Computed values

Within PBE+rVV10L, ordered Si0.75Ge0.25O2 in C2/m is found to have a calculated band gap of 3.62 eV.